Computed values

We ran r2SCAN meta-GGA on the (3 1 1) face of L12 TiPt3 (Pm-3m, No. 221) (7.1 Å film) and found that its avg. NN distance rNN is 2.569 Å, its slab thickness d between the centres of the outermost atoms is 5.720 Å and its minimum interatomic distance is 2.419 Å. We ran r2SCAN+rVV10 on an iron substitutional on molybdenum (next to 6 Mo, 4 Nb and 4 Ti) in Ti2NbMo3 (C2, No. 5) (1 in 12) and found that its substitution energy E_sub is 0.78 eV. When neutral hydrogen at an interstitial site in La3GaO (P4/mmm, No. 123) (25-atom cell) is calculated with v2-sregTM, the mean density of states in a window of roughly ±0.4 eV centred on EF is 0.834 states/eV per atom. We ran rMS-RPBEl on TiTaC (R3m, No. 160) and found that its mean density of states in a window of roughly ±0.4 eV centred on EF is 0.629 states/eV per atom.